Computed values

Compound  Space group  Functional  Result
CaAsS3  P21/c  DFT-r2SCAN  nearest neighbours (As–S) 2.15 Å; nearest neighbours (Ca–S) 2.90 Å
Y2Co5Cu5  Pmmm, No. 47  DFT-r2SCAN  nearest neighbours (Co–Co) 2.40 Å; nearest neighbours (Co–Cu) 2.47 Å; nearest neighbours (Y–Cu) 2.81 Å
TlIn2Br2Cl  I4/mmm  r2SCAN+rVV10  nearest neighbours (In–Cl) 3.16 Å; nearest neighbours (Tl–Cl) 3.24 Å; nearest neighbours (In–Br) 3.25 Å
Y4GeAsSe2  P2/m, No. 10  DFT-r2SCAN  nearest neighbours (Y–Ge) 2.84 Å; nearest neighbours (Y–As) 2.87 Å; nearest neighbours (Y–Se) 2.95 Å
C16H14Cl2O3  P2_1, No. 4  r2SCAN+rVV10  nearest neighbours (H–O) 1.00 Å; nearest neighbours (C–H) 1.08 Å; nearest neighbours (C–O) 1.24 Å; nearest neighbours (C–C) 1.39 Å; nearest neighbours (C–Cl) 1.74 Å
Li6Mg3Zn  P21/m  DFT-r2SCAN  nearest neighbours (Li–Zn) 2.70 Å; nearest neighbours (Li–Li) 2.81 Å; nearest neighbours (Li–Mg) 2.85 Å
SnTa3Te6  P6_3/mcm, No. 193  r2SCAN+rVV10  nearest neighbours (Ta–Te) 2.78 Å; nearest neighbours (Sn–Te) 3.10 Å
ZrCuZnSn  Pmmm, No. 47  DFT-r2SCAN  nearest neighbours (Cu–Sn) 2.91 Å; nearest neighbours (Zr–Zn) 2.91 Å
Y2H2IBr3  P3m1, No. 156  r2SCAN+rVV10  nearest neighbours (Y–H) 2.23 Å; nearest neighbours (Y–Br) 2.92 Å; nearest neighbours (H–Br) 2.93 Å; nearest neighbours (H–I) 3.08 Å
LaSnTe3  C2/m  r2SCAN+rVV10  nearest neighbours (Te–Te) 2.82 Å; nearest neighbours (Sn–Te) 2.84 Å; nearest neighbours (La–Te) 3.21 Å
CaPdAl  Pnma, No. 62  DFT-r2SCAN  nearest neighbours (Pd–Al) 2.57 Å; nearest neighbours (Ca–Pd) 2.98 Å
Sc3MgC  Pm-3m, No. 221  DFT-r2SCAN  nearest neighbours (Sc–C) 2.30 Å; nearest neighbours (Sc–Mg) 3.26 Å
Sr5Nb5O16  Pmn2_1, No. 31  DFT-r2SCAN  nearest neighbours (Nb–O) 1.83 Å; nearest neighbours (Sr–O) 2.46 Å
Nb2V4C3P3  C2/c, No. 15  DFT-r2SCAN  nearest neighbours (V–C) 2.06 Å; nearest neighbours (Nb–C) 2.15 Å; nearest neighbours (V–P) 2.45 Å
MgAl2TeO6  C2/c  DFT-r2SCAN  nearest neighbours (Al–O) 1.73 Å; nearest neighbours (Te–O) 1.99 Å; nearest neighbours (Mg–O) 2.01 Å
Ba2In4Sn3Ge  P-4m2  DFT-r2SCAN  nearest neighbours (In–Sn) 2.86 Å; nearest neighbours (In–Ge) 2.91 Å; nearest neighbours (Ba–Sn) 3.71 Å